Formula	Symmetry	Case	Functional	Remark	Result
Sc3Rh2Ag	P4/mmm	(110) surface, 6.8 Å film	BEEF-vdW	-	computed band gap 0.00 eV
CsBiSTe	R3m	(11-20) surface, 6.5 Å film	sX-LDA	doubtful: it includes the strain energy of another functional's geometry	surface energy 0.42 J/m²
tetragonal Au2BrI	P42cm	free-standing 2D crystal, 1 layer thick	r²SCAN+D3(BJ)	doubtful	electron affinity 2.92 eV
Mo2SSeTe2	Cm	sheet, 3 layers	rVV10	-	computed smallest direct gap 0.847 eV
AcHBrI	R3m	S substituting for Br, 1 in 7	rev-vdW-DF2	-	lattice constant a 4.331 Å; lattice constant c 21.89 Å; mean distance from the doped site to its 6 nearest neighbours 3.030 Å; change in volume per atom -0.988 %
tetragonal KLiCrO4 (100) surface	I-4	thickness t = 11.0 Å	HSE12s	-	electron affinity 2.58 eV
rhombohedral InCr3VTe8	R3m	neutral point defect v(Te) (next to 3 Cr), 26-atom supercell	HSE06	-	net spin moment of the cell 22 μB; largest spin moment on one atom 3.630 μB
HfTiMoNi	-	(110) surface slab, approx. thickness 9 Å, Pt instead of the outermost Ni	HISS	-	density of states within about 0.2 eV of the Fermi level 0.494 states/eV per atom
Mg3In2Sn3	P-1	Bi substituting for Sn (next to 4 In, 6 Mg and 2 Sn), 1 in 12	vdW-DF3-opt2	-	density of states within about 0.4 eV of the Fermi level 0.428 states/eV per atom
hexagonal SiO2	P6322	point defect Cr(Si), sublattice concentration 1/12	r2SCAN	-	substitution energy 3.81 eV
Al2SnWO8	Cm	neutral Al vacancy (site 2 of 2), 36-atom cell, from the pure elements	PBEsol	-	formation energy 12.29 eV
hexagonal YSeF (11-20) surface	P63/mmc	thickness t = 5.9 Å	r²SCAN+SOC	-	computed smallest direct gap 2.595 eV